Simulation summary

Formula & System & Method & Remark & Areal density of contacts from the film's Pb to the electrode's Ag [per nm²] & Shortest length of contacts from the film's Pb to the electrode's Ag [Å] & Mean length of contacts from the film's Pb to the electrode's Ag [Å] \\
\hline
a shorted capacitor of tetragonal (P4mm) PbZr0.5Ti0.5O3 (001) between Ag(001) electrodes & 16 cation planes thick, ending in (Zr,Ti)O2 below and PbO above, ordered alloy, fcc Ag strained to fit the film, single domain, polarized toward the top interface, at the interface that the polarization points toward & r²SCAN+rVV10 & not checked against measurements & 25.2 & 3.15 & 3.15 \\